Simulation summary

| compound | symmetry | functional | result |
|---|---|---|---|
| rhombohedral Ac₃Rb₃Se₈Th | R-3m | r2SCAN+rVV10 | rubidium electric field gradient (Vzz) -3.12 ×10²¹ V/m²; electric field gradient asymmetry η at the rubidium nucleus 0.04; unsigned quadrupole coupling constant (QCC) of Rb 10.1 MHz; highest nuclear quadrupole resonance frequency of rubidium 5.03 MHz; actinium electric field gradient (Vzz) 14.1 ×10²¹ V/m²; electric field gradient asymmetry η at the actinium nucleus 0.29 |
| CsTlFe2Cl6 | C2/c | r2SCAN+U+rVV10 | iron electric field gradient (Vzz) 17.9 ×10²¹ V/m²; electric field gradient asymmetry η at the iron nucleus 0.26 |
| YPt7Ge2 | I4/mmm | DFT-r2SCAN | yttrium electric field gradient (Vzz) -0.96 ×10²¹ V/m²; electric field gradient asymmetry η at the yttrium nucleus 0.00; germanium electric field gradient (Vzz) 0.62 ×10²¹ V/m²; electric field gradient asymmetry η at the germanium nucleus 0.00; unsigned quadrupole coupling constant (QCC) of Ge 2.92 MHz; highest nuclear quadrupole resonance frequency of germanium 0.487 MHz |
| tetragonal AgCo₂Zn₉ | P4/mmm | DFT-r2SCAN | cobalt electric field gradient (Vzz) 2.07 ×10²¹ V/m²; electric field gradient asymmetry η at the cobalt nucleus 0.00; unsigned quadrupole coupling constant (QCC) of Co 21.0 MHz; highest nuclear quadrupole resonance frequency of cobalt 4.50 MHz; silver electric field gradient (Vzz) 1.44 ×10²¹ V/m²; electric field gradient asymmetry η at the silver nucleus 0.00 |
| tetragonal As₂Pd₇Zr | I4/mmm | DFT-r2SCAN | zirconium electric field gradient (Vzz) -0.23 ×10²¹ V/m²; electric field gradient asymmetry η at the zirconium nucleus 0.00; unsigned quadrupole coupling constant (QCC) of Zr 0.983 MHz; highest nuclear quadrupole resonance frequency of zirconium 0.295 MHz; arsenic electric field gradient (Vzz) 3.80 ×10²¹ V/m²; electric field gradient asymmetry η at the arsenic nucleus 0.00 |
| Tl3La3US8 | R-3m | r2SCAN+rVV10 | thallium electric field gradient (Vzz) -6.14 ×10²¹ V/m²; electric field gradient asymmetry η at the thallium nucleus 0.27; lanthanum electric field gradient (Vzz) 8.14 ×10²¹ V/m²; electric field gradient asymmetry η at the lanthanum nucleus 0.21; unsigned quadrupole coupling constant (QCC) of La 40.5 MHz; highest nuclear quadrupole resonance frequency of lanthanum 8.65 MHz |
| BiMg2ZrO6 | R3 | DFT-r2SCAN | bismuth electric field gradient (Vzz) 12.4 ×10²¹ V/m²; electric field gradient asymmetry η at the bismuth nucleus 0.00; unsigned quadrupole coupling constant (QCC) of Bi 127 MHz; highest nuclear quadrupole resonance frequency of bismuth 21.1 MHz; zirconium electric field gradient (Vzz) 5.99 ×10²¹ V/m²; electric field gradient asymmetry η at the zirconium nucleus 0.00 |
| triclinic C₁₀H₁₀ClFN₂OS | P-1 | r2SCAN+rVV10 | fluorine electric field gradient (Vzz) 27.3 ×10²¹ V/m²; electric field gradient asymmetry η at the fluorine nucleus 0.17 |